Crystal	Space group	Case	Theory	Remark	Electron effective mass m* [m_0]
tetragonal LiCd2GaS4	I-4, no. 82	-	r2SCAN	-	0.23
rhombohedral NaAlS2	R3m, no. 160	-	LDA	-	0.44
monoclinic C2H4N2O2	P21/c, no. 14	-	vdW-DF-cx	-	1.45
orthorhombic LiTaS3	Pnma, no. 62	-	PBEsol	doubtful: the gap is so narrow that the bands may be inverted	0.53
triclinic Mg2SiGeO6	P1, no. 1	+0.75% uniaxial strain along [001]	PBEsol	doubtful: it relaxed to a cell whose proportions differ from the given one's by over 8%	0.38
monoclinic InBiSb2S3Te3	Pm, no. 6	-	rev-vdW-DF2	doubtful: the gap is so narrow that the bands may be inverted	0.21
triclinic C4H4GaI3N2	P-1, no. 2	-	HSE06+D3(BJ)	doubtful	5.03
C40H24S2	P-1	at 1 GPa	rVV10	-	0.68